DFT results

near-interfacial V_O defect containing 2 added H atoms, a-HfO$_{2}$ on a-In$_{3}$GaZn$_{2}$O$_{8}$, distance from interface 1 into the amorphous HfO$_{2}$: 0.1 Å by HSE (remark: one site in one model; a lower structure may be missing; the passivant doesn't stay bonded at the defect; a nearby site is lower; a lower state of another sort isn't counted; not checked against measurements) → binding energy (positive if bound) relative to 2 separate atoms of interstitial H 5.6 Å into the amorphous HfO2 (Fermi level at the VBM of amorphous In3GaZn2O8) 0.28 eV, binding energy (positive if bound) relative to 2 separate atoms of interstitial H 5.6 Å into the amorphous HfO2 (Fermi level at mid-gap of amorphous In3GaZn2O8) 0.28 eV, binding energy (positive if bound) relative to 2 separate atoms of interstitial H 5.6 Å into the amorphous HfO2 (Fermi level at the CBM of amorphous In3GaZn2O8) 0.28 eV